First-principles data

DFT-PBE gives L12 GaNi3 a magnetization M of 0.18 μB/atom. In experiments on GaNi3 (Pm-3m), the saturation moment per atom is 0.122 μB (doped with 1 at.% Fe; printed per Fe atom, magnetization).